Computed values

PBEsol predicts that MgCdZnO3 (Cm) has a calculated widest gap in the density of states around E_F of 0.805 eV and a calculated energy of the lowest unoccupied state relative to the highest occupied state of 0.805 eV.
mBJ gives ZnSiO3 (R32) a calculated widest gap in the density of states around E_F of 4.852 eV and a calculated energy of the lowest unoccupied state relative to the highest occupied state of 4.852 eV.
PBE0@PBE gives rock salt CdS (Fm-3m) a calculated widest gap in the density of states around E_F of 1.804 eV and a calculated energy of the lowest unoccupied state relative to the highest occupied state of 1.804 eV. In experiments on CdS (β), the band gap is 2.5 eV (single crystal).
B3LYP gives TiSiC2 (P3m1) (ε_biaxial = -1.5%, strain plane (0001) in the ordered-cell basis) a calculated widest gap in the density of states around E_F of 2.316 eV and a calculated energy of the lowest unoccupied state relative to the highest occupied state of 2.316 eV.
HSE06@PBE predicts that the point defect V_Br^× in ordered Na0.5Li0.5Cl0.5Br0.5 (R3m) (28-site supercell) has a calculated widest gap in the density of states around E_F of 4.137 eV, a calculated energy of the lowest unoccupied state relative to the highest occupied state of 0.724 eV, a net μ_spin per cell of 1 μ_B and a largest atomic spin magnetic moment of 0.022 μ_B.
r2SCAN gives WO3 (Im-3) a calculated widest gap in the density of states around E_F of 0.750 eV and a calculated energy of the lowest unoccupied state relative to the highest occupied state of 0.750 eV. In experiments on WO3 (P21/c), the band gap is 2.7 eV (n-type).
r2SCAN gives a neutral C vacancy (next to 2 C and 2 N) in BC2N (P2221) (under -0.8% of biaxial strain in the (010) plane, 64-atom cell) a calculated widest gap in the density of states around E_F of 1.702 eV and a calculated energy of the lowest unoccupied state relative to the highest occupied state of 0.000 eV. In experiments on undoped BC2N (phase not stated), the band gap is 2.1 eV (indirect, high-resolution EELS).
HSE06@PBE gives a neutral O vacancy (site 2 of 4) in GeSiO4 (P21) (24-atom cell) a calculated widest gap in the density of states around E_F of 5.577 eV and a calculated energy of the lowest unoccupied state relative to the highest occupied state of 5.577 eV.